Q: What does PBEsol give for diffusion of Hf along the coincidence interface between Cu(111) and N-terminated TiN(111) (domain-matched at 4:3 surface unit cells, 30° twist, TiN carrying strains of -2.4% and -2.4%) (remark: the same calculation in r2SCAN missed its lab check; an idealized interface)?
A: The Hf_Cu–V_Cu pair migration barrier along [-101] is 3.93 eV and the Hf_Cu–V_Cu pair migration barrier along [1-21] is 3.93 eV.

Task: estimate the r2SCAN result for GB diffusion of Hf in the Σ5 (310)[001] symmetric tilt GB of fcc Cu (remark: this method missed its lab check).
Answer: Hf_Cu–V_Cu pair migration barrier along [001] 1.56 eV and Hf_Cu–V_Cu pair migration barrier along [1-30] 1.61 eV